At the r2SCAN+rVV10//rev-vdW-DF2 level, the reaction SiCl3CH3* → SiCl2CH3* + Cl* on Cu(111) (remark: the same calculation in rev-vdW-DF2 missed its lab check) shows an activation energy from the adsorbed reactant of 0.79 eV and a transition-state energy referenced to the vapor-phase reactant of 0.25 eV.
At the HSE06 on r2SCAN geometries level, a Ga atom (bonded to 5 O at 1.85 to 2.22 Å) in a-InGaZnO₄ obtained at a quenching rate of 3 K ps⁻¹ (quenched sample no. 2, free of defects) (remark: such values missed their lab check; a learned potential made the glass) shows a ⁷¹Ga NMR quadrupolar coupling parameter C_Q of -18.3 MHz.
According to HISS, selenium replacing carbon in 4H-SiC (at the h site of C, total magnetic moment 1 μ_B for q = +1 and 0 μ_B for q = 0) (remark: this method missed its lab check) has a (+/0) thermodynamic transition level above the valence band edge of 3.17 eV and a donor ionization energy (+/0) of 0.51 eV.
At the TASK on r2SCAN geometries level, the F-43m InAs host with germanium incorporated at 3.7% of the arsenic lattice positions (6.6×10²⁰ cm⁻³) (periodic doping, neutral charge state, lattice vectors held at pristine r2SCAN+rVV10 values, SOC off) (remark: not checked against measurements) shows a hole Fermi energy Ev − EF of the undoped host at equal hole density in the rigid-band approximation of 0.210 eV and a g(EF) of the undoped host in the rigid-band model at equal hole concentration of 4.9e+21 per eV per cm³.
At the r2SCAN+rVV10 level, one H2 molecule on free-standing monolayer 1H-WSe2 with one Se vacancy in the upper face (in its physisorption well on the upper side) (remark: the molecule can also react with the sheet) shows a height of its centre of mass above the sheet's mid-plane of 3.81 Å, an in-plane c.m. offset from the middle of the defect of 0.06 Å, an acute angle between the molecule's axis and the sheet's normal of 13 degrees, a q_Bader(molecule) of -0.01 e, a shortest contact distance d_min from H in the molecule to W in the sheet of 3.81 Å and a shortest contact distance d_min from H in the molecule to Se in the sheet of 3.55 Å.
At the rev-vdW-DF2 on r2SCAN+rVV10 geometries level, one Ag atom on free-standing monolayer h-BN with a divacancy (remark: the same calculation in r2SCAN+rVV10 missed its lab check) shows a −ΔE_ads at the most stable site, relative to the free atom of 4.11 eV, a relative energy of the permeation transition state (reference: isolated atom) of -3.95 eV, an energy of the lowest-energy site referenced to the adatom on the pristine sheet of -3.93 eV and a ΔETS for passing through the sheet (ref. adatom on pristine sheet) of -3.77 eV.
According to harmonic transition-state theory on RPBE//rev-vdW-DF2, decomposition of adsorbed BHN(CH₃)₂ to adsorbed N(CH₃)₂ and adsorbed BH on the W(110) surface has a log10 of the rate constant of the forward reaction in s⁻¹ at 200 °C of 0.2, a log10 of the rate constant of the forward reaction in s⁻¹ at 300 °C of 2.5, a log10 of the rate constant of the forward reaction in s⁻¹ at 400 °C of 4.1 and a log10 of the reverse reaction rate per site in s⁻¹ at unit coverages and 300 °C of 5.3.
At the PBE0-D3(BJ)//ωB97X-D3(BJ) level, the gas-phase dissociative ionization e⁻ + InCl2(NEt2) → InCl2⁺ + NEt2 + 2 e⁻ (remark: not checked against measurements) shows a thermodynamic threshold energy at 0 K of 10.35 eV.
According to CCSD(T)//ωB97X-D3(BJ), ion-pair dissociation of gaseous SeBr into Se⁺ and Br⁻ by electron impact (remark: not checked against measurements) has a thermodynamic threshold energy at 0 K of 8.54 eV.
According to ωB97M-V//ωB97X-D3(BJ), the gas-phase dissociative ionization e⁻ + AlH2(OtBu) → AlH(OtBu)⁺ (rearranged) + H + 2 e⁻ (remark: not checked against measurements) has a thermodynamic threshold energy at 0 K of 10.10 eV.
According to LAK on r2SCAN geometries, an O atom (bonded to 3 In; 3.36 Å from the defect) at an O vacancy holding one H (charge -1; as H on metal; the missing O was bonded to 4 In; nearest metals Ga at 1.6 Å, In at 2.2 Å, In at 2.3 Å, In at 2.6 Å and In at 3.7 Å) in amorphous In-Ga-O with In:Ga = 3:1 (remark: such values missed their lab check; a learned potential made the glass; it may ionize in a larger cell; metals trap two of the electrons, and in HSE06 such forms are almost never as stable as charge +1) has an oxygen-17 quadrupolar coupling C_Q of 3.64 MHz.
At the PBEsol ΔSCF on HSE06 geometries level, an O atom (bonded to 3 Hf at 2.03 to 2.24 Å; 1.8 Å from the defect's centre; 2.5 Å into the amorphous HfO2 from the interface) at an O vacancy (charge +1; spin moment 1 μB; 4.1 Å into the amorphous HfO2 from the interface) in a stack of amorphous HfO₂ film on amorphous Al₂O₃ (remark: atoms' shifts narrowly missed their lab check; one small model of the interface; the mean of any spin-split line; includes a wider rearrangement of the stack) shows an O 1s BE shift vs. the same atom without the defect of 0.33 eV.
According to rev-vdW-DF2//r2SCAN+rVV10, a full inhibitor layer of hexanethiol (bound by HexSH + OH* → C6H13S* + H2O) on amorphous Al₂O₃ film surface with an areal OH density of 7.2/nm² (1.11 nm² periodic slab, molecular surface concentration 4.5 nm⁻²) (remark: r2SCAN+rVV10 missed its lab check on layers' densities and losses; one patch of a glass that a learned potential made; the slab has a lower form) has an average reaction energy per molecule of -0.07 eV and an energy change on re-adsorption of the most loosely bound inhibitor molecule of -0.11 eV.
At the HSE level, a Si dangling bond (backed by three Si, a centre of the Pb family) near the interface of SiO2 on Si(001) (1.0 Å into the Si from interface 1) (remark: one site in one model) shows a total spin magnetization in charge state +1 of 0.00 Bohr magnetons, a closest-neighbor bond length of the Si atom, to another Si, charge state +1 of 2.28 Å and an intrinsic atomic orbital (IAO) partial charge of Si in charge state +1 of 0.15 e.
According to r2SCAN with semicore states, an O atom (bonded to 3 In and 1 Zn at 1.94 to 2.42 Å) in amorphous In-Zn-O with In:Zn = 2:1 (quenched sample no. 1, free of defects) (remark: such values missed their lab check; a learned potential made the glass) has an oxygen-17 quadrupolar coupling C_Q of -2.92 MHz.
According to r2SCAN+rVV10//rev-vdW-DF2, N₂* → 2 N* on the Al-terminated (100) surface of RuAl (remark: not checked against measurements) has a ΔE of reaction with adsorbates at infinite separation of -0.35 eV.